crystal	symmetry	functional	mean distance from Sr to its 13 nearest neighbours [Å]
BaSrB2F10	Imm2	HSE	2.865